Calculated properties

compound & symmetry & method & reflectance (450 nm) [%] & reflectance (550 nm) [%] & reflectance (633 nm) [%] & reflectance (650 nm) [%] \\
\hline
La4MgZn2Ga & R-3m & DFT (r2SCAN) & 55 & 63 & 60 & 59 \\
Ta6Ni16Ge7 & Fm-3m & DFT (r2SCAN) & 53 & 53 & 59 & 59 \\
CeGa6 & P4/nbm & DFT (r2SCAN) & 62 & 61 & 59 & 58 \\
BaSnSe2F & P4/nmm & r2SCAN+rVV10 & 30 & 30 & 29 & 28 \\
BaSrAu2 & P4/mmm & DFT (r2SCAN) & 16 & 39 & 49 & 51 \\
Y2MgIn3 & Fmmm & DFT (r2SCAN) & 52 & 56 & 53 & 53 \\
Mg7In4Sn & P-3m1 & DFT (r2SCAN) & 83 & 80 & 83 & 84 \\
Pt6CuAl5 & Immm & DFT (r2SCAN) & 49 & 42 & 49 & 51 \\